{"formula": "gas-phase reaction Os(PF3)5 → Os(PF3)4 + PF3", "xc": "PBE0-D3(BJ)", "length of the Os-P bond to the dissociating ligand before dissociation [Å]": 2.250, "total Wiberg-Mayer bond order to the leaving ligand": 0.72, "relaxed force constant of the dissociating bond [N/m]": 252, "sum of Bader atomic charges over the leaving ligand in the reactant [e]": 0.07, "electronic bond dissociation energy without fragment relaxation [kJ mol⁻¹]": 293}